Computed values

crystal, symmetry, system, functional, remark, change in rigid work of separation per Ni atom relative to the pure crystal [eV], maximum traction under rigid separation [GPa], "peak traction change Δσ_max/σ_max,0 relative to the pure crystal [%]"
Cu, Fm-3m, "cleavage through a sheet of Ni on Cu sites in the (100) plane, 3.92 Ni per nm² or 1 per 4 primitive cells of the plane, neutral cell, cut between atomic planes 1.79 Å apart", r²SCAN, not checked against measurements, 0.40, 25.4, 7.9